DFT results

We ran DFT (PBEsol) on a (10-11)-oriented BaCu4As2 surface (R-3m, no. 166) and found that its E_surf is 0.81 J/m^2.
We ran GLLB-SC on Mg3TeO6 (R-3) and found that its calculated GLLB-SC band gap is 5.95 eV.
When Ti4GaN2 (P6_3/mmc, no. 194) is calculated with r2SCAN meta-GGA, the average surface energy of the equilibrium crystal shape is 2.137 J/m^2, the fraction of the Wulff shape covered by the predominant {hkl} family is 41 %, the flatness of the crystal's equilibrium form is 1, the Wulff shape elongation is 1.24, the sphericity (Wulff construction) is 0.94 and the nanoparticle formation energy (size 5 nm) is -1.154 eV per atom.
We ran HSE06+D3 on Cu2GaBSe4 (I-4, no. 82) and found that its V/N is 18.7 Å3/atom.